{"formula": "rhombohedral As16Li18Se2Th9", "sg": "R3m", "case": "distant dopant pair", "xc": "HSE06", "computed widest gap near the Fermi level [eV]": 1.451, "computed gap between filled and empty levels [eV]": 0.000}
{"formula": "tetragonal indium sulphide", "sg": "I41/amd", "case": "Ge_In (site 1 of 3), on 1 of 16 sublattice sites", "xc": "r2SCAN+D3(BJ)", "computed widest gap near the Fermi level [eV]": 0.809, "computed gap between filled and empty levels [eV]": 0.000, "lab value": "undoped In2S3 (β, I41/amd): band gap 2.1 eV (indirect)"}